Calculated properties

[r²SCAN] Sc3TiN4 (Cmmm): ρ_calc = 4.59 g/cm3, decomposition energy ΔEd (compound minus competing phases) = 3 meV atom⁻¹, cohesive energy (E_coh) = 6.61 eV/atom, total DOS at the Fermi energy = 0.18 per eV per atom
[r2SCAN+rVV10] CsLiZnS2 (I-4m2): ρ_calc = 3.96 g/cm3, decomposition energy ΔEd (compound minus competing phases) = -46 meV atom⁻¹, cohesive energy (E_coh) = 3.40 eV/atom
[r²SCAN] BaAg4Ge2 (Cmmm): ρ_calc = 7.88 g/cm3, decomposition energy ΔEd (compound minus competing phases) = 50 meV atom⁻¹, cohesive energy (E_coh) = 3.26 eV/atom, total DOS at the Fermi energy = 0.37 per eV per atom
[r²SCAN] Sr3ZnON2 (P4/mmm): ρ_calc = 4.80 g/cm3, decomposition energy ΔEd (compound minus competing phases) = 10 meV atom⁻¹, cohesive energy (E_coh) = 4.10 eV/atom
[r²SCAN] chalcopyrite CuAlS2: ρ_calc = 3.50 g/cm3, decomposition energy ΔEd (compound minus competing phases) = -64 meV atom⁻¹, cohesive energy (E_coh) = 4.32 eV/atom; vs measured: density = 3.45 g/cm³
[r²SCAN] HfTaTc2 (Fm-3m): ρ_calc = 13.98 g/cm3, decomposition energy ΔEd (compound minus competing phases) = 6 meV atom⁻¹, cohesive energy (E_coh) = 7.27 eV/atom, total DOS at the Fermi energy = 0.78 per eV per atom
[r²SCAN] Ba2Sn (Pnma): ρ_calc = 4.90 g/cm3, decomposition energy ΔEd (compound minus competing phases) = -64 meV atom⁻¹, cohesive energy (E_coh) = 3.21 eV/atom
[GGA-PBEsol] Rh2TaGa (Fm-3m): ρ_calc = 12.90 g/cm3, decomposition energy ΔEd (compound minus competing phases) = 129 meV atom⁻¹, total DOS at the Fermi energy = 1.22 per eV per atom
[r2SCAN+rVV10] LaRhS3 (Pnma): ρ_calc = 5.80 g/cm3, decomposition energy ΔEd (compound minus competing phases) = 2 meV atom⁻¹, cohesive energy (E_coh) = 5.45 eV/atom
[r2SCAN+rVV10] ThO2 (Fm-3m): ρ_calc = 10.05 g/cm3, decomposition energy ΔEd (compound minus competing phases) = -372 meV atom⁻¹, cohesive energy (E_coh) = 8.27 eV/atom; vs measured: density = 9.87 g/cm³ (288 K), cohesive energy = 8.022 eV per atom (heats of formation)
[r²SCAN] Tb2Rh6Si (Fm-3m): ρ_calc = 10.83 g/cm3, decomposition energy ΔEd (compound minus competing phases) = -8 meV atom⁻¹, total DOS at the Fermi energy = 0.80 per eV per atom
[r2SCAN+rVV10] Nb3SiC (Cmcm): ρ_calc = 7.39 g/cm3, decomposition energy ΔEd (compound minus competing phases) = -2 meV atom⁻¹, cohesive energy (E_coh) = 7.30 eV/atom, total DOS at the Fermi energy = 0.44 per eV per atom